formula  symmetry  case  functional  density of states within about 0.2 eV of the Fermi level [states/eV per atom]
RuPtNi2Si4  #6  uniaxial strain ∥ [100]: +3%  r2SCAN meta-GGA  0.264